[r2SCAN] orthorhombic SrYAl3O7 (Cmm2, #35): highest polar longitudinal frequency = 976 cm-1
[r2SCAN] hexagonal HoHSe (P-6m2, #187): highest polar longitudinal frequency = 1219 cm-1
[r2SCAN] Y2O2(CN2) (P63/mmc): highest polar longitudinal frequency = 2229 cm-1
[r2SCAN and r2SCAN+rVV10] orthorhombic Ag2GeTeS2 (Imm2, #44): highest polar longitudinal frequency = 419 cm-1
[r2SCAN] trigonal ordered In0.5Al0.5F3 (P-31c, #163): highest polar longitudinal frequency = 723 cm-1
[r2SCAN and r2SCAN+rVV10] MoO3 (Pc): highest polar longitudinal frequency = 1022 cm-1
[r2SCAN] MgZnO2 (P3m1): highest polar longitudinal frequency = 737 cm-1
[r2SCAN and r2SCAN+rVV10] monoclinic InSb3Se6 (P2_1/m, #11): highest polar longitudinal frequency = 229 cm-1
[r2SCAN and HSE06] triclinic CaRuO4 (P-1, #2): highest polar longitudinal frequency = 863 cm-1
[r2SCAN] orthorhombic K2Zn2Be2Si3O11 (Imma, #74): highest polar longitudinal frequency = 1145 cm-1
[r2SCAN] matlockite (PbClF): highest polar longitudinal frequency = 352 cm-1
[r2SCAN] tetragonal PrBi2O4Cl (P4/mmm, #123): highest polar longitudinal frequency = 527 cm-1
[r2SCAN+U and HSE06] monoclinic MnPtSbO6 (Pc, #7): highest polar longitudinal frequency = 783 cm-1
[r2SCAN and r2SCAN+rVV10] tetragonal Ga2Se3 (I4_1md, #109): highest polar longitudinal frequency = 315 cm-1
[r2SCAN] SrPdF6 (R-3): highest polar longitudinal frequency = 653 cm-1
[r2SCAN and HSE06] SrIrF6 (R-3): highest polar longitudinal frequency = 635 cm-1